| formula | space group | system | method | remark | result |
|---|---|---|---|---|---|
| cubic platinum (Pt) | Fm3̄m | Ar interstitial migration, stable configuration: substitutional Ar on the Pt sublattice plus the ejected Pt atom | r2SCAN | not checked against measurements; run without spin, though r2SCAN would give the crystal moments; the small cell strains the interstitial, raising its energy; the small cell strains the saddle, raising its energy; the barrier differs much at the rougher settings that chose the path; reaching this path from the most stable site may cost more | migration barrier for 3D diffusion without ZPE correction 0.85 eV; activation barrier for 3D migration including zero-point vibrational energy 0.84 eV |
| orthorhombic dinickel silicide (Ni₂Si) | Pnma | P interstitial migration, stable configuration: substitutional P on the Si sublattice plus the ejected Si atom | r2SCAN+rVV10 on rescaled r2SCAN geometries | not checked against measurements; the lowest interstitial has a host atom off its site, which may take a high barrier to reach; in the undisturbed crystal it would dissolve less, bind to vacancies more strongly and perhaps move faster; the small cell strains the saddle, raising its energy; reaching this path from the most stable site may cost more | migration barrier for 3D diffusion without ZPE correction 1.07 eV; energy barrier to diffusion in 3D with zero-point vibrational energy from r2SCAN 1.06 eV |
| Ta2AlC | P63/mmc | F migration by the interstitial mechanism | r2SCAN | not checked against measurements | migration barrier for 3D diffusion without ZPE correction 8.10 eV; activation barrier for 3D migration including zero-point vibrational energy 8.13 eV |
| tetragonal TiAlN₂ | I4₁/amd | Br interstitial migration, stable configuration: substitutional Br on the N sublattice plus the ejected N atom | r2SCAN | not checked against measurements; the small cell strains the interstitial, raising its energy; the small cell strains the saddle, raising its energy; a lower path may have been missed | migration barrier for 3D diffusion without ZPE correction 4.65 eV; activation barrier for 3D migration including zero-point vibrational energy 4.65 eV |